Calculated properties

crystal & system & method & remark & result \\
\hline
interstitial F at the coincidence interface of Si-terminated CoSi2(111) with β-Si3N4(0001) & one solute atom per 0.49 nm², matched at 4:1 surface cells, rotated by 0°, Si3N4 strained by -1.2% and -1.2% & DFT-PBEsol & not checked against measurements; an idealized interface, with no sites tried inside the Si3N4; depends on the coverage, as the cell is narrow & segregation energy from its most stable form, which pushes one Co off its site into an interstice, in bulk CoSi2 (negative if bound) (most stable site) -1.68 eV \\
interstitial F at the coincidence interface of Si-terminated CoSi2(111) with two sheets of graphene & most stable interstitial site, one solute atom per 1.10 nm², matched at 3:7 surface cells, rotated by 10.9°, graphene strained by 0.1% and 0.1% & r²SCAN+rVV10 & not checked against measurements; an idealized interface, with no sites tried inside the graphene & segregation energy from its most stable form, which pushes one Co off its site into an interstice, in bulk CoSi2 (negative if bound) -2.67 eV \\
N_i at the CoSi2(111)/3C-SiC(111) CSL interface (both surfaces Si-terminated) & most stable interstitial site, one solute atom per 1.10 nm², matched at 9:13 surface cells, rotated by 13.9°, SiC strained by 1.5% and 1.5% & DFT (r2SCAN) & not checked against measurements; an idealized interface, with no sites tried inside the SiC & segregation energy from its most stable form, which pushes one Co off its site into an interstice, in bulk CoSi2 (negative if bound) -1.97 eV \\
interstitial F at a Σ11 (113)[1-10] symmetric tilt grain boundary in C1-structured CoSi2 & most stable interstitial site that displaces no host atom, one solute atom per 0.94 nm² & DFT (r2SCAN) & not checked against measurements; it's nearly two separate defects in one place & segregation energy from its most stable form, which pushes one Co off its site into an interstice, in bulk CoSi2 (negative if bound) -1.57 eV \\